When monoclinic Li2ZrO3 (gap: HSE06, wavelength: 589, thickness: 500) is calculated with r2SCAN with independent particles and HSE06's gap, at long wavelengths, the long-wave refractive index by independent particles is 1.92 and the long-wave birefringence by independent particles is 0.064.
When BaTe3 (P-421m) (gap: HSE06, wavelength: 589, thickness: 500) is calculated with r2SCAN with independent particles and HSE06's gap, at long wavelengths, the long-wave refractive index by independent particles is 3.22 and the long-wave birefringence by independent particles is 0.073.